compound; symmetry; case; theory; result; experimental value
orthorhombic CdHgZnS₃(010) surface; Imm2, #44; 5.9 Å film; DFT (LDA); E_vac − E_VBM 5.8 eV; -
tetragonal LaPd₂Sb₂(100) surface; P4/nmm, #129; 4.6 Å film; DFT (LDA); surface formation energy 0.9 J/m2; -
AlAs; -; neutral As(Al) defect, 54-atom cell; HSE06@PBE; "theoretical maximum gap around the Fermi energy 0.576 eV; theoretical energy gap between occupied and unoccupied states 0.576 eV"; undoped AlAs (F-43m): band gap 2.17 eV (298 K)
fcc Zr(001) surface; -; 8.9 Å film; DFT-r2SCAN; surface formation energy 1.5 J/m2; Zr (α (hcp), P63/mmc): mean surface energy 1.9 J/m²
NaCl-type NaBr; -; Pb(Na) defect, 1 in 16; PBE+D3(BJ); "total magnetic moment per cell 0.998 μB; largest atomic spin magnetic moment 0.510 μB"; -
B2 AuZn; -; In(Au) defect, 25% In; DFT-PBE; density of states N(E) averaged over approximately EF ± 0.4 eV 0.281 states/eV per atom; -
rhombohedral Ga₂NP; R3m, #160; neutral V(Ga) defect (next to 3 N and 1 P), 28-atom cell; DFT-PBEsol; "avg. 1NN radial relaxation around the defect (+ outward, − inward) 0.251 Å; maximum host-atom displacement 0.444 Å"; -
Ti4C3; R-3m; -; DFT (LDA); density of states N(E) averaged over approximately EF ± 0.4 eV 0.634 states/eV per atom; -